Calculations on FeAlF₆ (P3̄1c, No. 163) with DFT-LDA yield a max. atomic spin moment m_s of 4.304 μ_B.